ordered AlAs₀.₅Sb₀.₅ [R3m, #160]
functional: PET-MAD-S 1.6 (machine-learned potential)
enthalpy of formation: -0.39 eV/atom

NbWO4 [Cmmm]
functional: PW91
remark: doubtful: it includes the strain energy of another functional's geometry
enthalpy of formation: -2.25 eV/atom

CaPbSn2O6 [Pmm2]
functional: r²SCAN
enthalpy of formation: -1.99 eV/atom

ordered MgSe₀.₄Te₀.₆ [R3̄m, #166]
functional: PET-MAD-S 1.6 (machine-learned potential)
enthalpy of formation: -1.15 eV/atom

ordered Hf₀.₅Zr₀.₅S₀.₅Se₁.₅ [P3m1, #156]
functional: PBE+D3(BJ)
enthalpy of formation: -1.42 eV/atom

ordered LuRuGe₀.₅Si₀.₅ [Pmn2₁, #31]
functional: LAK
remark: doubtful: it includes the strain energy of another functional's geometry
enthalpy of formation: -0.82 eV/atom

ordered MgSn₀.₇₅Si₀.₂₅As₂ [P3m1, #156]
functional: MS2
remark: doubtful: it includes the strain energy of another functional's geometry
enthalpy of formation: -0.25 eV/atom

KHgAs3O6 [R3]
functional: GGA-PBEsol
enthalpy of formation: -1.17 eV/atom

Au₁₀YK [P6/mmm, #191]
functional: GGA-PBEsol
enthalpy of formation: -0.26 eV/atom

BiSnSbSe₄ [R3m, #160]
functional: LDA
enthalpy of formation: -0.36 eV/atom

c-diindium trioxide
functional: r²SCAN
remark: doubtful: it includes the strain energy of another functional's geometry
enthalpy of formation: -1.87 eV/atom
lab value: formation enthalpy = -926 kJ/mol, or -1.92 eV/atom (bixbyite)

NbSi₂C₂Sn [P3m1, #156]
functional: rev-vdW-DF2
remark: doubtful: it includes the strain energy of another functional's geometry
enthalpy of formation: 0.48 eV/atom